According to PET-OMAD-S (machine-learned potential), a sheet of NbSTe (R3m) (1 layer) (remark: doubtful: it includes the strain energy of another functional's geometry) has an enthalpy of formation of -0.72 eV per atom.
According to PET-OMat-S (machine-learned potential), Mg2Y4Ni2CuAg (Amm2) has an enthalpy of formation of -0.35 eV per atom.
According to HSE06@PBE, the SrSnS2(010) surface (P21/c) (5.8-Å-thick slab) has a calculated energy band gap of 2.39 eV.
According to PBE+D4, Sb substituting for Te in trigonal Te (P3221) (1 in 27) (remark: doubtful: it includes the strain energy of another functional's geometry) has a ΔE_sub of -0.01 eV.
At the GGA-PBEsol level, the (001) surface of Fe4Co (C2/c) (8.8 Å film) (remark: doubtful) shows a surface energy σ of 4.06 J m-2.
According to DFT-LDA, a sheet of Cr2Cl3Br3 (R3) (2 layers) has a net magnetic moment μ of 0.75 μB/atom.
According to GGA-PBEsol, a neutral missing Mn atom (VMn) in MnPd (P4/mmm) (supercell size: 32 atoms) has a density of states within about 0.4 eV of the Fermi energy of 0.573 states/eV per atom, a spin polarization near the Fermi level of 1.10 %, a net μ_spin per cell of 4.468 μ_B and a largest local spin magnetic moment μ_spin of 3.749 μ_B.
At the r²SCAN level, a Se atom occupying a N lattice site (SeN) (site 4 of 5) in Ta3Nb3CN5 (P4mm) (20% Se doping) shows a density of states within about 0.4 eV of the Fermi energy of 0.392 states/eV per atom.
According to GGA-PBE, a thin (111)-oriented layer of tungsten (film thickness ~7 Å) has a work function of 4.28 eV.
When GeO2 (phase not stated) is measured, the formation enthalpy is -551 kJ/mol, or -1.9 eV/atom (298 K). According to PBEsol+D3(BJ), alpha-cristobalite germanium oxide (remark: doubtful: it includes the strain energy of another functional's geometry) has an enthalpy of formation of -1.63 eV per atom.
According to GGA-PBE, Mg4CdS5 (I-4m2) (remark: doubtful: it includes the strain energy of another functional's geometry) has an enthalpy of formation of -1.24 eV per atom.
According to GGA-PBE, CaCo2As2 (I4/mmm) has a net magnetic moment μ of 0.26 μB/atom.
According to GGA-PBE, the HfVO4(010) surface (Cmmm) (6.7-Å-thick slab) has a density of states within about 0.2 eV of the Fermi energy of 0.299 states/eV per atom and a largest local spin magnetic moment μ_spin of 1.070 μ_B.
At the PET-OMAD-S (machine-learned potential) level, the (10-10) surface of HfTaC2 (R-3m) (3.7 Å film) shows a surface energy σ of 3.13 J m-2.
According to GGA-PBE, the In2GaAs3(11-20) surface (P3m1) (8.6-Å-thick slab) has an ionisation energy of 4.93 eV.
At the GGA-PBEsol level, a neutral missing Hf atom (VHf) in hafnium germanate (I41/a) (24 atoms per supercell, pure elements as reference) (remark: doubtful: it includes the strain energy of another functional's geometry) shows a formation energy of 15.82 eV.
At the GGA-PBE level, CdMg2ZnSe2Te2 (Cmm2) shows a reciprocal of the direction-averaged inverse hole effective mass of 0.315 m_0, a Hill-averaged shear modulus G_H of 15.78 GPa, a Young's modulus E in the Hill approximation of 41.98 GPa, a highest zone-center phonon frequency of the computed cell of 265.9 1/cm, a formation energy referenced to the Cmm2 phases of CdZn3Se2Te2 and CdMg3Se2Te2 of 5.149 meV per atom and a Poisson's ratio ν_H in the Hill approximation of 0.330.
According to GGA-PBE, the Al4GeO8(001) surface (C2/m) (7.6-Å-thick slab) has an ionisation energy of 6.59 eV.
At the DFT-LDA level, VSn2MoO8 (Imm2) shows a net magnetic moment μ of 0.20 μB/atom.
At the GGA-PBEsol level, the (100) surface of Ti4CN (Cmmm) (3.5 Å film) shows a density of states within about 0.2 eV of the Fermi energy of 0.995 states/eV per atom.
According to GGA-PBEsol, the (11-20) surface of TiTaC2 (R-3m) (4.6 Å film) has a work function of 4.04 eV.
According to PBE+D3(BJ), a neutral missing S atom (VS) in a sheet of H2Al2SO3 (32 atoms per supercell, pure elements as reference) (remark: doubtful: it includes the strain energy of another functional's geometry) has a formation energy of 0.51 eV.
At the AM05 level, a neutral Ga vacancy in Cu2GaAlO4 (P-3m1) (32-atom cell, from the pure elements) (remark: doubtful: it includes the strain energy of another functional's geometry) shows a formation energy of 7.00 eV.
According to GGA-PBEsol, the HZO(100) surface (Pmmn) (5.4-Å-thick slab) has an ionisation energy of 4.72 eV.